Calculations on MnFe3O10P2 [#2] with r²SCAN+U yield a net magnetization of 0.1 μB/atom.
Calculations on Ga3Cd2P3Se2 [#44] with r²SCAN+rVV10 yield a net magnetization of 0.0 μB/atom.
Calculations on TiGe2 [Cmcm] with r2SCAN meta-GGA yield a net magnetization of 0.0 μB/atom.
With r²SCAN+rVV10, we obtain for Cr2SiOSe4 [P-1] (remark: the magnetic order is undecided) a net magnetization of 0.8 μB/atom.
With r2SCAN meta-GGA, we obtain for barium germanate [#194] a net magnetization of 0.0 μB/atom.
With r2SCAN meta-GGA, we obtain for HfAg3Cs2F12 [#5] a net magnetization of 0.0 μB/atom.
With r²SCAN+rVV10, we obtain for AlScP2 [#31] a net magnetization of 0.0 μB/atom.
Calculations on Pu5AgHg2 [Cmcm] with r2SCAN meta-GGA yield a net magnetization of 4.0 μB/atom.
With r2SCAN meta-GGA, we obtain for Fe4Nb4TaSi4 [#87] a net magnetization of 0.0 μB/atom.
Calculations on Zn2InN [Pmm2] with r2SCAN meta-GGA yield a net magnetization of 0.0 μB/atom.
With r²SCAN+rVV10, we obtain for Al2CoS4 [#121] a net magnetization of 0.0 μB/atom.
Calculations on LaNbS4 [Fmm2] with r²SCAN+rVV10 yield a net magnetization of 0.0 μB/atom.
Calculations on Ta2Mg3N4 [#166] with r2SCAN meta-GGA (remark: the magnetic order is undecided) yield a net magnetization of 0.1 μB/atom.
With r2SCAN meta-GGA, we obtain for Fe4LiN4 [#81] a net magnetization of 0.0 μB/atom.
With r2SCAN meta-GGA, we obtain for VInO3 [#221] (remark: the magnetic order is undecided) a net magnetization of 0.2 μB/atom.
Calculations on SnCoNiCuS4 [#14] with r²SCAN+rVV10 yield a net magnetization of 0.0 μB/atom.